Calculated properties

[DFT (PBEsol)] Zn₄STe₃ (space group R3m, #160): volume = 25.7 Å³/atom
[revTPSS] TiRu5Al4 (space group P4/mmm): volume = 13.5 Å³/atom
[r2SCAN+rVV10] SnCu₂SeTe₂ (space group Cmc2₁, #36): volume = 26.4 Å³/atom
[DFT (PBEsol)] Ca₄ClF₇ (space group Pm, #6): volume = 15.2 Å³/atom
[r2SCAN+rVV10] InSr₃ (space group P4/mmm, #123): volume = 44.2 Å³/atom
[PET-MAD-S 1.6 (machine-learned potential)] CdZnSSe (space group Cm, #8), +0.5% biaxial strain in the (001) plane: volume = 24.1 Å³/atom
[DFT (LDA)] Sn₅S₂Te₃ (space group Cm, #8): volume = 27.5 Å³/atom
[hybrid DFT (HSE06)] GaInS₂ (space group P2₁/m, #11), +1.6% biaxial strain in the (010) plane: volume = 30.0 Å³/atom